Computed values

Within ωB97M-V//ωB97X-D3(BJ), the gas-phase dissociative electron attachment e⁻ + BuPO3H2 → CH3CH2CH2CH2PO2OH + H⁻ (parent molecule: butylphosphonic acid) (remark: not checked against measurements) is found to have a thermochemical threshold Eth(0 K) of 4.09 eV.
the gas-phase dissociative electron attachment e⁻ + C5Me5H → C10H15 (SMILES [CH2]C1=C(C)C(C)C(C)=C1C) + H⁻ (parent molecule: pentamethylcyclopentadiene) was studied in r²SCAN-D4//ωB97X-D3(BJ) (remark: not checked against measurements), where its thermochemical threshold Eth(0 K) equals 2.66 eV.
the gas-phase dissociative electron attachment e⁻ + MoO2(OMe) → MoO2⁻ + OCH3 was studied in PBE0-D3(BJ)//ωB97X-D3(BJ) (remark: not checked against measurements), where its thermochemical threshold Eth(0 K) equals 2.23 eV.
the gas-phase dissociative ionization e⁻ + HfFCl → HfCl⁺ + F + 2 e⁻ was studied in CCSD(T)//ωB97X-D3(BJ) (remark: not checked against measurements; spin-contaminated), where its thermochemical threshold Eth(0 K) equals 13.87 eV.